{"compound": "Cs2VBr4I2", "space_group": "I4/mmm", "method": "DFT-PBEsol", "volume per atom [Å³/atom]": 34.8}
{"compound": "Mg2Sc2Hf", "space_group": "I4/mmm", "system": "fixed Mg2Sc2Ti cell", "method": "DFT-r2SCAN", "mean nearest-neighbour (NN) spacing [Å]": 3.081, "mean Hf-site bond distance (CN = 12) [Å]": 3.147}
{"compound": "LiZrRhSi", "space_group": "F-43m", "method": "DFT-PBEsol", "lowest optical phonon frequency at Γ (imaginary shown as negative) [cm-1]": 212.3, "mean electronic dielectric constant ε∞": 17.32, "direction-averaged n(0)": 4.162, "Δn (ne − no)": 0.000}
{"compound": "GaAl4As5", "space_group": "I-4m2", "system": "+2% uniaxial strain along [110], other dimensions held", "method": "DFT-r2SCAN", "remark": "doubtful", "electron effective mass m* [m0]": 0.21}
{"compound": "CoPtAgCu", "space_group": "Pmm2", "method": "EAM (force field)", "lowest optical phonon frequency at Γ (imaginary shown as negative) [cm-1]": 77.08}
{"compound": "Nb2V3Mo", "space_group": "R-3m", "system": "-1% biaxial strain parallel to (0001)", "method": "DFT-HSE06", "calculated Eg [eV]": 0.00}
{"compound": "Pb2S3", "space_group": "P21/c", "method": "DFT-r2SCAN", "remark": "doubtful: the gap is so narrow that the bands may be crossed or inverted", "calculated Eg [eV]": 0.12}
{"compound": "Al2Zr2TeSe", "space_group": "P4mm", "method": "PET-OMat-S (machine-learned potential)", "enthalpy of formation [eV/atom]": -0.35}
{"compound": "SrInAlF6", "space_group": "P312", "system": "on the lattice of CaInAlF6", "method": "DFT-PBEsol", "calculated Eg [eV]": 3.89}
{"compound": "NbTa2Fe3", "space_group": "P4/mmm", "method": "DFT-PBEsol", "remark": "without LO-TO splitting", "highest optical phonon frequency at Γ [cm-1]": 222}
{"compound": "Ag3Al5", "space_group": "Cm", "system": "+1% biaxial strain parallel to (001)", "method": "DFT-HSE06", "volume per atom [Å³/atom]": 16.8}
{"compound": "SrTiIrAl", "space_group": "F-43m", "method": "DFT-HSE06", "calculated Eg [eV]": 0.99}